Simulation summary

Compound & Case & Functional & Remark & Result \\
\hline
reaction of [TiO(OH)$_{4}$]²⁻ with C$_{6}$H$_{5}$NO$_{2}$ in water to give [TiO(C$_{6}$H$_{4}$NO$_{2}$)(OH)$_{3}$]²⁻ and H$_{2}$O & ligand, in any protonation state: picolinate & PBE0-D3(BJ)/SMD//B3LYP-D4 with 12 explicit outer waters & not checked against measurements, and ωB97M-V/SMD's mean absolute error on binding constants is 2.5 log units & log K at 25 °C 6.0 \\
complex formation in water (C$_{3}$H$_{6}$O$_{3}$ + [TiO(OH)$_{4}$]²⁻ → [TiO(C$_{3}$H$_{4}$O$_{3}$)(OH)$_{2}$]²⁻ + 2 H$_{2}$O) & ligand, in any protonation state: L-lactate & DLPNO-CCSD(T)/CBS//B3LYP-D4 plus ωB97M-V/SMD solvation with no outer waters & not checked against measurements, and ωB97M-V/SMD's mean absolute error on binding constants is 9.3 log units & log K at 25 °C 16.1 \\
[Mo(OH)$_{4}$(H$_{2}$O)$_{2}$](aq) + C$_{2}$H$_{2}$O$_{4}$ ⇌ [Mo(C$_{2}$O$_{4}$)(OH)$_{2}$(H$_{2}$O)$_{2}$](aq) + 2 H$_{2}$O & ligand, in any protonation state: oxalate & LC-ωPBE-D3(BJ)/SMD//B3LYP-D4 with no outer waters & not checked against measurements, and ωB97M-V/SMD's mean absolute error on binding constants is 9.3 log units & log K at 25 °C 15.4 \\
[Sn(OH)$_{4}$(H$_{2}$O)$_{2}$](aq) + C$_{10}$H$_{16}$N$_{2}$O$_{8}$ ⇌ [Sn(C$_{10}$H$_{12}$N$_{2}$O$_{8}$)(H$_{2}$O)$_{2}$](aq) + 4 H$_{2}$O & ligand, in any protonation state: ethylenediaminetetraacetate & PBE0-D3(BJ)/SMD//B3LYP-D4 with no outer waters & not checked against measurements, and ωB97M-V/SMD's mean absolute error on binding constants is 9.3 log units & log K at 25 °C 24.2 \\
ligand exchange between [Sb(OH)$_{6}$]⁻ and H$_{3}$PO$_{4}$ yielding [Sb(H$_{2}$PO$_{4}$)(OH)$_{5}$]⁻ and H$_{2}$O in aqueous solution & ligand, in any protonation state: phosphate & ωB97M-V/SMD//B3LYP-D4 with 12 explicit outer waters plus a DLPNO-CCSD(T) correction found without them & not checked against measurements, and ωB97M-V/SMD's mean absolute error on binding constants is 2.5 log units & log K at 25 °C 2.0 \\
conversion of [Hf(OH)$_{4}$(H$_{2}$O)$_{2}$] to [Hf(C$_{4}$H$_{5}$NO$_{4}$)(OH)$_{2}$(H$_{2}$O)$_{3}$] in water with uptake of C$_{4}$H$_{7}$NO$_{4}$ and release of H$_{2}$O & ligand, in any protonation state: iminodiacetate & ωB97M-V/SMD//B3LYP-D4 with 12 explicit outer waters & not checked against measurements, and ωB97M-V/SMD's mean absolute error on binding constants is 2.5 log units & log K at 25 °C 11.9; standard free energy of reaction (ΔG°_r, 25 °C) -68.1 kJ mol⁻¹ \\
conversion of [Ge(OH)$_{4}$] to [Ge(C$_{4}$H$_{5}$O$_{5}$)(OH)$_{3}$] in water with uptake of C$_{4}$H$_{6}$O$_{5}$ and release of H$_{2}$O & ligand, in any protonation state: L-malate & DLPNO-CCSD(T)/CBS//B3LYP-D4 plus ωB97M-V/SMD solvation with no outer waters & not checked against measurements, and ωB97M-V/SMD's mean absolute error on binding constants is 9.3 log units & log K at 25 °C -3.5 \\
[Zr(OH)$_{4}$(H$_{2}$O)$_{2}$](aq) + C$_{6}$H$_{9}$NO$_{6}$ ⇌ [Zr(C$_{6}$H$_{6}$NO$_{6}$)(OH)(H$_{2}$O)$_{3}$](aq) + 2 H$_{2}$O & ligand, in any protonation state: nitrilotriacetate & ωB97M-V/C-PCM//B3LYP-D4 with no outer waters & not checked against measurements, and ωB97M-V/SMD's mean absolute error on binding constants is 9.3 log units & log K at 25 °C 23.5 \\
the aqueous equilibrium [Hf(OH)4(H2O)2] + C6H13NO4 ⇌ [Hf(C6H10NO4)(OH)(H2O)2] + 3 H2O & ligand, in any protonation state: bicinate & ωB97M-V/SMD//B3LYP-D4 with 12 explicit outer waters & not checked against measurements, and ωB97M-V/SMD's mean absolute error on binding constants is 2.5 log units & log K at 25 °C 7.9; standard free energy of reaction (ΔG°_r, 25 °C) -45.2 kJ mol⁻¹ \\
[Ru(OH)$_{4}$(H$_{2}$O)$_{2}$](aq) + C$_{2}$H$_{8}$O$_{7}$P$_{2}$ ⇌ [Ru(C$_{2}$H$_{5}$O$_{7}$P$_{2}$)(OH)(H$_{2}$O)$_{2}$](aq) + 3 H$_{2}$O & ligand, in any protonation state: 1-hydroxyethane-1,1-diphosphonate & ωB97M-V/C-PCM//B3LYP-D4 with no outer waters & not checked against measurements, and ωB97M-V/SMD's mean absolute error on binding constants is 9.3 log units & log K at 25 °C 17.3 \\
conversion of [Sb(C$_{2}$H$_{4}$NO$_{2}$)(OH)$_{2}$(H$_{2}$O)] to [Sb(C$_{2}$H$_{4}$NO$_{2}$)$_{2}$(OH)(H$_{2}$O)] in water with uptake of C$_{2}$H$_{5}$NO$_{2}$ and release of H$_{2}$O & ligand, in any protonation state: glycinate & ωB97M-V/SMD//B3LYP-D4 with no outer waters & not checked against measurements, and ωB97M-V/SMD's mean absolute error on binding constants is 9.3 log units & log K at 25 °C -1.1; standard free energy of reaction (ΔG°_r, 25 °C) 6.5 kJ mol⁻¹ \\
[Pt(OH)$_{4}$(H$_{2}$O)$_{2}$](aq) + C$_{3}$H$_{4}$O$_{4}$ ⇌ [Pt(C$_{3}$H$_{2}$O$_{4}$)(OH)$_{2}$(H$_{2}$O)$_{2}$](aq) + 2 H$_{2}$O & ligand, in any protonation state: malonate & DLPNO-CCSD(T)/CBS//B3LYP-D4 plus ωB97M-V/SMD solvation with no outer waters & not checked against measurements, and ωB97M-V/SMD's mean absolute error on binding constants is 9.3 log units & log K at 25 °C 10.3 \\
ligand exchange between [Ge(H$_{3}$SiO$_{4}$)(OH)$_{4}$]⁻ and H$_{4}$SiO$_{4}$ yielding [Ge(H$_{3}$SiO$_{4}$)$_{2}$(OH)$_{3}$]⁻ and H$_{2}$O in aqueous solution & ligand, in any protonation state: silicate & ωB97M-V/C-PCM//B3LYP-D4 with no outer waters & not checked against measurements, and ωB97M-V/SMD's mean absolute error on binding constants is 9.3 log units & log K at 25 °C 1.6 \\
conversion of [As(H$_{3}$SiO$_{4}$)(OH)$_{2}$] to [As(H$_{3}$SiO$_{4}$)$_{2}$(OH)] in water with uptake of H$_{4}$SiO$_{4}$ and release of H$_{2}$O & ligand, in any protonation state: silicate & ωB97M-V/SMD//B3LYP-D4 with 12 explicit outer waters plus a DLPNO-CCSD(T) correction found without them & not checked against measurements, and ωB97M-V/SMD's mean absolute error on binding constants is 2.5 log units & log K at 25 °C -2.4 \\
the aqueous equilibrium [Sb(OH)3] + Br⁻ + H⁺ ⇌ [SbBr(OH)2(H2O)] & - & DLPNO-CCSD(T)/CBS//B3LYP-D4 plus ωB97M-V/SMD solvation with no outer waters and a literature proton hydration energy & not checked against measurements, and ωB97M-V/SMD's mean absolute error on binding constants is 9.3 log units & log K at 25 °C 4.0 \\
the aqueous equilibrium [Hf(OH)4(H2O)2] + C6H9N3O2 ⇌ [Hf(C6H8N3O2)(OH)3(H2O)] + 2 H2O & ligand, in any protonation state: L-histidinate & r2SCAN-D4/SMD//B3LYP-D4 with 12 explicit outer waters & not checked against measurements, and ωB97M-V/SMD's mean absolute error on binding constants is 2.5 log units & log K at 25 °C 1.9 \\